First-principles data

formula & space group & system & functional & remark & isotropic ¹¹⁵In hyperfine coupling a [MHz] & axial ¹¹⁵In hyperfine coupling b (A∥ = a + 2b) [MHz] \\
\hline
InGaZnO4 & P2/m & Os on Ga's site, Ga and Zn ordered in rows, charge +3, spin 1, about Cs symmetry, nucleus: In with 6 O at 2.14 to 2.39 Å, 3.72 Å from the atom with the most spin & r²SCAN on HSE06 geometries & the isotropic part lacks core polarization & -0.88 & 1.91 \\